Computed values

crystal	system	theory	remark	lower bound on log10 of the ratio of the uptake rate on bare SiGe to that on SiO2 at 400 °C	lower bound on log10 of the ratio of the uptake rate on bare SiGe to that on SiO2 at 500 °C	lower bound on log10 of the ratio of the uptake rate on bare SiGe to that on SiO2 at 600 °C	high end of the range of log10 uptake rate ratios for bare SiGe over SiO2 at 400 °C	high end of the range of log10 uptake rate ratios for bare SiGe over SiO2 at 500 °C	high end of the range of log10 uptake rate ratios for bare SiGe over SiO2 at 600 °C
bare Si0.5Ge0.5(100), with buckled dimers (p(2×2)) versus amorphous SiO2 with 4.1 OH per nm²	initial uptake of (tert-butyl)phosphine with no inhibitor, precursor at 10 Pa	transition-state theory on HSE06-D3(BJ)//r2SCAN+rVV10 (no better than guessing on published processes)	r2SCAN+rVV10 missed its lab check on sticking probabilities; first steps on ideal surfaces, not a film's selectivity; one patch of a glass that a learned potential made; the limits are for a further step that takes 1 s or no time; the slab has a lower form; this approach missed its lab check on selectivity; uptake on SiO2 may be too low; uptake on bare SiGe may be too low	15.7	12.1	9.3	20.4	18.4	16.8